Computed values

Pb3Zr2SnO9 (Pm, No. 6); WC; formation energy -2.22 eV per atom
LaYAl2O6 (Imm2); PBEsol; formation energy -3.44 eV per atom
CuTa2P3F3 (Cm); SevenNet-0 (machine-learned potential) (remark: doubtful: it includes the strain energy of another functional's geometry); formation energy -1.06 eV per atom
InAu7O4 (C2/m, No. 12); SevenNet-l3i5 (machine-learned potential) (remark: doubtful: it relaxed to a cell whose proportions differ from the given one's by over 8%); formation energy -0.12 eV per atom
Sr5V4O15 (P-3m1, No. 164); PBE+U; formation energy -2.88 eV per atom
Pb4SnSe5 (I4/mmm); PBE; formation energy -0.54 eV per atom
ordered Mo0.25W0.75 (P2/m, No. 10); PBE; formation energy 0.00 eV per atom
PbCdSSe (R3m, No. 160); PET-OMAD-S (machine-learned potential); formation energy -0.42 eV per atom
ordered CdSn0.5Ge0.5O3 (R3, No. 146); SevenNet-l3i5 (machine-learned potential); formation energy -1.42 eV per atom
In2GeSiO7 (Cm, No. 8); PBE+D3 (remark: doubtful: it includes the strain energy of another functional's geometry); formation energy -1.99 eV per atom
LiPd4Au2Cd (Pmmm, No. 47); PBEsol (remark: doubtful: it includes the strain energy of another functional's geometry); formation energy -0.23 eV per atom
Hf4Zr2NbN7 (C2/m, No. 12); PBE; formation energy -1.66 eV per atom